According to r2SCAN+rVV10, R-3 ZnPdF6(0001) deposited on P63/mmc MoSe2(0001) has a work per unit area to separate the interface into two free surfaces of 0.458 J/m2, a minimum interfacial distance of 2.91 Å and an interfacial dipole of 2.84 eV.
At the r2SCAN+rVV10 level, Im-3m Li(111) deposited on Fd-3m YNi2(111), coincidence cell 3 shows a work per unit area to separate the interface into two free surfaces of 2.07 J/m2, a minimum interfacial distance of 2.46 Å and a ΔΦ (Li relative to YNi2) of -0.827 eV.
At the r2SCAN+rVV10 level, Pm-3m HoHg(111) deposited on Fm-3m Cu(111), coincidence cell 4 shows a work per unit area to separate the interface into two free surfaces of 2.41 J/m2, a minimum interfacial distance of 2.55 Å and a ΔΦ (HoHg relative to Cu) of -1.08 eV.
According to r2SCAN+rVV10, R-3m RbLuO2(10-11) deposited on Pnma YScO3(100) has a work per unit area to separate the interface into two free surfaces of 1.00 J/m2, a minimum interfacial distance of 2.09 Å and an interfacial dipole of -2.68 eV.
According to r2SCAN+rVV10, P42/mnm RuO2(100) deposited on R-3m Bi2Te3(0001) (remark: this method failed a lab check: work of separation) has a work per unit area to separate the interface into two free surfaces of 0.281 J/m2.
At the r2SCAN+rVV10 level, Fm-3m LiCl(100) deposited on I4/mcm BaTe2(100) shows a work per unit area to separate the interface into two free surfaces of 0.246 J/m2, a minimum interfacial distance of 2.95 Å and an interfacial dipole of -0.942 eV.
At the r2SCAN+rVV10 level, Pnma CaSnO3(001) deposited on P-4m2 AlGaAs2(100) [zincblende (110)] shows a work per unit area to separate the interface into two free surfaces of 2.03 J/m2, a minimum interfacial distance of 1.84 Å and an interfacial dipole of -1.01 eV.
According to r2SCAN+rVV10, Pm-3m HfRu(110) on Immm RbO(011) (remark: this method failed a lab check: work of separation) has a work per unit area to separate the interface into two free surfaces of 0.804 J/m2.
At the r2SCAN+rVV10 level, Pm-3m TbHg(110) on Im-3m Cr(110) shows a work per unit area to separate the interface into two free surfaces of 3.11 J/m2, a minimum interfacial distance of 2.74 Å and a ΔΦ (TbHg relative to Cr) of -1.06 eV.
At the r2SCAN+rVV10 level, P6/mmm YGa2(11-20) deposited on P63mc CdSe(10-10) (remark: this method failed a lab check: work of separation) shows a work per unit area to separate the interface into two free surfaces of 1.13 J/m2.
At the r2SCAN+rVV10 level, P4/nmm LaOF(101) on F-43m BeS(111)A, fit 3 shows a work per unit area to separate the interface into two free surfaces of 1.03 J/m2, a minimum interfacial distance of 1.60 Å and an interfacial dipole of -1.48 eV.
At the r2SCAN+rVV10 level, R-3c Al2O3(0001) deposited on Fm-3m ThO2(111) shows a work per unit area to separate the interface into two free surfaces of 1.36 J/m2, a minimum interfacial distance of 1.84 Å and an interfacial dipole of 0.491 eV.
At the r2SCAN+rVV10 level, F-43m CuI(100) deposited on Cmc21 Al4CO4(010) shows a work per unit area to separate the interface into two free surfaces of 0.871 J/m2, a minimum interfacial distance of 1.87 Å and an interfacial dipole of 0.566 eV.
At the r2SCAN+rVV10 level, P-3m1 La2O2S(0001) deposited on Cmcm La3TaO7(110) shows a work per unit area to separate the interface into two free surfaces of 1.03 J/m2, a minimum interfacial distance of 2.28 Å and an interfacial dipole of 1.37 eV.
According to r2SCAN+rVV10, R-3m Bi2Te3(0001) deposited on P63/m Si3N4(0001) has a work per unit area to separate the interface into two free surfaces of 0.864 J/m2, a minimum interfacial distance of 2.64 Å and an interfacial dipole of -1.69 eV.
According to r2SCAN+rVV10, Imma BaAg2(011) on P63/mmc Al5C3N(0001) (remark: this method failed a lab check: work of separation) has a work per unit area to separate the interface into two free surfaces of 0.678 J/m2.
According to r2SCAN+rVV10, Pnma CuSbS2(001) deposited on P-3m1 SrZn2As2(0001) has a work per unit area to separate the interface into two free surfaces of 0.593 J/m2, a minimum interfacial distance of 2.49 Å and an interfacial dipole of -0.558 eV.
At the r2SCAN+rVV10 level, a film of Cu3Au(111) on C-terminated ζ-Fe2N-type W2C(110) shows a reversible work per unit area to separate the interface into two free surfaces of 2.52 J/m2, an effective work of adhesion min(W_sep, 2γ_metal) of 2.52 J/m2, an equilibrium contact angle of 56.8 degrees and a metal–substrate distance of 1.83 Å.
According to r2SCAN+rVV10, Pm-3m TbZn(111) deposited on P63/mmc MoSe2(0001) (remark: this method failed a lab check: work of separation) has a work per unit area to separate the interface into two free surfaces of 1.12 J/m2.
According to r2SCAN+rVV10, Immm V3B4(110) deposited on P42/mnm MgTa2O6(100) (remark: this method failed a lab check: work of separation) has a work per unit area to separate the interface into two free surfaces of 1.55 J/m2.
According to r2SCAN+rVV10, P41212 SiO2(001) on P42/mnm SnO2(100) has a work per unit area to separate the interface into two free surfaces of 2.05 J/m2, a minimum interfacial distance of 1.67 Å and an interfacial dipole of 3.73 eV.
According to r2SCAN+rVV10, I4/mmm SrGa4(101) on Cmcm BaPdS2(010) (remark: this method failed a lab check: work of separation) has a work per unit area to separate the interface into two free surfaces of 1.08 J/m2.
At the r2SCAN+rVV10 level, I4/mcm V5Si3(110) deposited on I4/mmm WSi2(001) shows a work per unit area to separate the interface into two free surfaces of 4.63 J/m2, a minimum interfacial distance of 2.40 Å and a ΔΦ (V5Si3 relative to WSi2) of -0.376 eV.
According to r2SCAN+rVV10, Pm-3n V3Si(110) deposited on P63/mcm Hf5Al3N(10-10) has a work per unit area to separate the interface into two free surfaces of 4.04 J/m2, a minimum interfacial distance of 2.50 Å and a ΔΦ (V3Si relative to Hf5Al3N) of -0.821 eV.
At the r2SCAN+rVV10 level, Fd-3m LiZn(111) deposited on P42/nmc ZrO2(101) (remark: this method failed a lab check: work of separation) shows a work per unit area to separate the interface into two free surfaces of 0.839 J/m2.
At the r2SCAN+rVV10 level, P63/mmc InSe(0001) deposited on P-4m2 AlGaAs2(100) [zincblende (110)] shows a work per unit area to separate the interface into two free surfaces of 0.199 J/m2, a minimum interfacial distance of 3.45 Å and an interfacial dipole of -0.00472 eV.
According to r2SCAN+rVV10, I4/m Ga2Te5(121) deposited on F-43m ZnTe(100) has a work per unit area to separate the interface into two free surfaces of 0.370 J/m2, a minimum interfacial distance of 2.62 Å and an interfacial dipole of 0.0271 eV.
According to r2SCAN+rVV10, a film of Ru(0001) on TaN-terminated TaN(0001) (ε-TaN type) has a reversible work per unit area to separate the interface into two free surfaces of 3.08 J/m2, an effective work of adhesion min(W_sep, 2γ_metal) of 3.08 J/m2, an equilibrium contact angle of 92.8 degrees and a metal–substrate distance of 2.01 Å.
At the r2SCAN+rVV10 level, a film of Ag(111) on scheelite-type HfGeO4(001) (remark: this method failed a lab check: a work of adhesion's change between two substrates) shows a reversible work per unit area to separate the interface into two free surfaces of 0.590 J/m2, an effective work of adhesion min(W_sep, 2γ_metal) of 0.590 J/m2 and an equilibrium contact angle of 122 degrees.
According to r2SCAN+rVV10, P63/mmc Hf2S(0001) deposited on P63/mmc Ru(10-10) has a work per unit area to separate the interface into two free surfaces of 5.51 J/m2, a minimum interfacial distance of 2.42 Å and a ΔΦ (Hf2S relative to Ru) of -0.455 eV.
According to r2SCAN+rVV10, Fm-3m Co2MnAl(100) on P63/mmc WSe2(0001) (remark: this method failed a lab check: work of separation) has a work per unit area to separate the interface into two free surfaces of 1.27 J/m2.
According to r2SCAN+rVV10, P63/mmc SrIn2P2(0001) deposited on Fm-3m AgBr(111) has a work per unit area to separate the interface into two free surfaces of 1.45 J/m2, a minimum interfacial distance of 2.54 Å and an interfacial dipole of -1.85 eV.